Simulation summary

r2SCAN predicts that a chemically disordered alloy of Sc₀.₇₅Zr₀.₂₅Al₃ (Pm-3m) has a mean nearest neighbour distances (Sc–Al) of 2.89 Å and a mean nearest neighbour distances (Zr–Al) of 2.90 Å.

r2SCAN predicts that a chemically disordered alloy of ZnGaRhO₄ (Fd-3m) has a mean nearest neighbour distances (Ga–O) of 1.99 Å and a mean nearest neighbour distances (Rh–O) of 2.04 Å.

r2SCAN gives a random alloy of ZnSe0.964O0.036 (F-43m) a mean nearest neighbour distances (Zn–Se) of 2.45 Å and a mean nearest neighbour distances (Zn–O) of 2.06 Å.

r2SCAN predicts that a random alloy of BaAl2GeSi (I4/mmm) has a mean nearest neighbour distances (Al–Ge) of 2.58 Å and a mean nearest neighbour distances (Al–Si) of 2.54 Å.

r2SCAN predicts that a random alloy of Sn0.967Si0.033 (Fd-3m) has a mean nearest neighbour distances (Sn–Sn) of 2.84 Å and a mean nearest neighbour distances (Sn–Si) of 2.66 Å.

r2SCAN gives a chemically disordered alloy of Nb₃Te₀.₇₅Pb₀.₂₅ (Pm-3n) a mean nearest neighbour distances (Nb–Te) of 2.95 Å and a mean nearest neighbour distances (Nb–Pb) of 2.98 Å.

r²SCAN+U gives a random alloy of YV0.5Al0.5O3 (Pnma) a mean nearest neighbour distances (V–O) of 2.01 Å and a mean nearest neighbour distances (Al–O) of 1.93 Å.

r2SCAN predicts that a chemically disordered alloy of Fe₀.₂₅Mo₀.₇₅ (Im-3m) has a mean nearest neighbour distances (Fe–Fe) of 2.63 Å, a mean nearest neighbour distances (Fe–Mo) of 2.68 Å and a mean nearest neighbour distances (Mo–Mo) of 2.69 Å.

r²SCAN+rVV10 predicts that a chemically disordered alloy of CuGaTe₁.₇₉₂S₀.₂₀₈ (I-42d) has a mean nearest neighbour distances (Cu–Te) of 2.56 Å, a mean nearest neighbour distances (Cu–S) of 2.30 Å, a mean nearest neighbour distances (Ga–Te) of 2.63 Å and a mean nearest neighbour distances (Ga–S) of 2.37 Å.

r2SCAN gives a chemically disordered alloy of Cu₂Zn₀.₂₅Fe₀.₇₅GeSe₄ (I-42m) a mean nearest neighbour distances (Zn–Se) of 2.47 Å and a mean nearest neighbour distances (Fe–Se) of 2.44 Å.

r2SCAN gives a chemically disordered alloy of LaLu₀.₇₅Rh₀.₂₅O₃ (Pnma) a mean nearest neighbour distances (Lu–O) of 2.20 Å and a mean nearest neighbour distances (Rh–O) of 2.09 Å.

r2SCAN gives a chemically disordered alloy of Ti₀.₂₃₃Ta₀.₇₆₇C (Fm-3m) a mean nearest neighbour distances (Ti–C) of 2.21 Å and a mean nearest neighbour distances (Ta–C) of 2.22 Å.

r2SCAN gives a chemically disordered alloy of Ru₀.₇₅Ir₀.₂₅O₂ (P4₂/mnm) a mean nearest neighbour distances (Ru–O) of 1.97 Å and a mean nearest neighbour distances (Ir–O) of 1.98 Å.

r2SCAN predicts that a random alloy of Mn0.5Zn0.5Pd (P4/mmm) has a mean nearest neighbour distances (Mn–Mn) of 2.85 Å, a mean nearest neighbour distances (Mn–Zn) of 2.88 Å, a mean nearest neighbour distances (Mn–Pd) of 2.69 Å, a mean nearest neighbour distances (Zn–Zn) of 2.89 Å and a mean nearest neighbour distances (Zn–Pd) of 2.66 Å.

r2SCAN predicts that a random alloy of Cd0.633Mg0.367CN2 (R-3m) has a mean nearest neighbour distances (Cd–N) of 2.37 Å and a mean nearest neighbour distances (Mg–N) of 2.22 Å.

r2SCAN gives a chemically disordered alloy of Zr₀.₇₃₃Ti₀.₂₆₇N (Fm-3m) a mean nearest neighbour distances (Zr–N) of 2.27 Å and a mean nearest neighbour distances (Ti–N) of 2.21 Å.

r2SCAN gives a chemically disordered alloy of Ti₀.₅Zr₀.₅Si₂ (Cmcm) a mean nearest neighbour distances (Ti–Si) of 2.72 Å and a mean nearest neighbour distances (Zr–Si) of 2.77 Å.

r2SCAN gives a random alloy of Cu2ZnSiSe2.5S1.5 (Pmn21) a mean nearest neighbour distances (Cu–Se) of 2.41 Å, a mean nearest neighbour distances (Cu–S) of 2.29 Å, a mean nearest neighbour distances (Zn–Se) of 2.46 Å, a mean nearest neighbour distances (Zn–S) of 2.37 Å, a mean nearest neighbour distances (Si–Se) of 2.29 Å and a mean nearest neighbour distances (Si–S) of 2.17 Å.

r²SCAN+U predicts that a chemically disordered alloy of LaTi₀.₆₂₅Ga₀.₃₇₅O₃ (Pnma) has a mean nearest neighbour distances (Ti–O) of 2.04 Å and a mean nearest neighbour distances (Ga–O) of 2.00 Å.

r²SCAN+U predicts that a random alloy of BiFe0.5Al0.5O3 (R3c) has a mean nearest neighbour distances (Fe–O) of 2.03 Å and a mean nearest neighbour distances (Al–O) of 1.94 Å.

r2SCAN gives a chemically disordered alloy of Zr₀.₇₅V₀.₂₅O₂ (P2₁/c) a mean nearest neighbour distances (Zr–O) of 2.14 Å and a mean nearest neighbour distances (V–O) of 1.97 Å.

r²SCAN+rVV10 gives a chemically disordered alloy of CuAl₀.₈₇₅Ga₀.₁₂₅Te₂ (I-42d) a mean nearest neighbour distances (Al–Te) of 2.63 Å and a mean nearest neighbour distances (Ga–Te) of 2.64 Å.

r2SCAN gives a chemically disordered alloy of MgSi₀.₆₂₅Ge₀.₃₇₅N₂ (Pna2₁) a mean nearest neighbour distances (Si–N) of 1.75 Å and a mean nearest neighbour distances (Ge–N) of 1.85 Å.

r2SCAN predicts that a chemically disordered alloy of Nb₀.₅Hf₀.₅B₂ (P6/mmm) has a mean nearest neighbour distances (Nb–B) of 2.47 Å and a mean nearest neighbour distances (Hf–B) of 2.48 Å.

r²SCAN+U gives a chemically disordered alloy of Y₂Mo₁.₅Mn₀.₅O₇ (Fd-3m) a mean nearest neighbour distances (Mo–O) of 2.01 Å and a mean nearest neighbour distances (Mn–O) of 2.03 Å.

r2SCAN predicts that a chemically disordered alloy of Zr₀.₅Ta₀.₅C (Fm-3m) has a mean nearest neighbour distances (Zr–C) of 2.32 Å and a mean nearest neighbour distances (Ta–C) of 2.26 Å.

r2SCAN predicts that a chemically disordered alloy of LaY₀.₆₂₅In₀.₃₇₅O₃ (Pnma) has a mean nearest neighbour distances (Y–O) of 2.25 Å and a mean nearest neighbour distances (In–O) of 2.19 Å.

r2SCAN gives a chemically disordered alloy of BaSi₀.₅Ge₀.₅O₃ (P2₁2₁2₁) a mean nearest neighbour distances (Si–O) of 1.64 Å and a mean nearest neighbour distances (Ge–O) of 1.76 Å.

r2SCAN predicts that a chemically disordered alloy of Mn₀.₇₅Co₀.₂₅Sn₂ (I4/mcm) has a mean nearest neighbour distances (Mn–Mn) of 2.77 Å, a mean nearest neighbour distances (Mn–Co) of 2.67 Å, a mean nearest neighbour distances (Mn–Sn) of 2.86 Å, a mean nearest neighbour distances (Co–Co) of 2.94 Å and a mean nearest neighbour distances (Co–Sn) of 2.82 Å.

r²SCAN+U predicts that a chemically disordered alloy of VCrWO₆ (P4₂/mnm) has a mean nearest neighbour distances (V–O) of 2.00 Å and a mean nearest neighbour distances (Cr–O) of 1.98 Å.

r2SCAN gives a chemically disordered alloy of Co₂Mn₀.₅Ti₀.₅Sn (Fm-3m) a mean nearest neighbour distances (Co–Mn) of 2.61 Å and a mean nearest neighbour distances (Co–Ti) of 2.59 Å.

r2SCAN predicts that a random alloy of Ir0.492Al0.508 (Fm-3m) has a mean nearest neighbour distances (Ir–Ir) of 2.82 Å, a mean nearest neighbour distances (Ir–Al) of 2.66 Å and a mean nearest neighbour distances (Al–Al) of 2.85 Å.